Calculated properties

| Compound | Space group | Functional | Formation energy from the elements [eV atom⁻¹] |
|---|---|---|---|
| MgP<sub>2</sub> | I4<sub>1</sub>22 | SG4 | -0.34 |